HfZrPdS₆ [No. 1], +1% (010) biaxial strain / HSE06+D3 / calculated min. direct gap: 1.758 eV / strain energy: 2.155 meV atom⁻¹ / average of the two in-plane principal stresses (tension taken as positive): 1.646 GPa